DFT results

CdO (Fm-3m), +1.2% biaxial strain in the (001) plane by HISS (remark: doubtful) → computed band-gap energy 1.8 eV; vs expt.: unstrained CdO (Fm-3m): optical gap 2.1 eV (mostly optical data, may exceed electronic gap)
H2HgNCl (Pmma), +1% uniaxial strain along [010] by LDA → computed band-gap energy 2.7 eV
Ga2SiS (I-42d) by DD-PBE0 → computed band-gap energy 1.9 eV
Cu2SiTe2S (Cm, no. 8) by vdW-DF-cx → computed band-gap energy 0.0 eV
Ti2TaC3 (Immm) by HISS → computed band-gap energy 0.0 eV
NaAuC2 (P4/mmm, no. 123) by HSE06 → computed band-gap energy 2.1 eV
RbSc2Br7 (Cmmm, no. 65) by DD-PBE0 → computed band-gap energy 3.7 eV
AuAlS2 (P63/mmc, no. 194) by HSE06 → computed band-gap energy 2.4 eV